Simulation summary

5-coordinate surface site on α-AlF3(01-12), reaction Al* + 3 F* + Hacnac(g) → Al vacancy + AlF2(acnac)(g) + HF(g) (acnac = 4-iminopent-2-en-2-olate) at a top Al atom (originally bonded to 5 F), A = 1.92 nm² per surface cell; r2SCAN+rVV10 (remark: this method missed its lab check on which materials etch); overall reaction energy, normalized per atom removed 4.61 eV
(0001) LaF3 surface, reaction La* + 3 F* + pyridine(g) → La vacancy + LaF3(py)(g) (py = pyridine) at a top La atom (originally bonded to 9 F), A = 1.33 nm² per surface cell; rev-vdW-DF2//r2SCAN+rVV10 (remark: not checked against measurements); overall reaction energy, normalized per atom removed 4.29 eV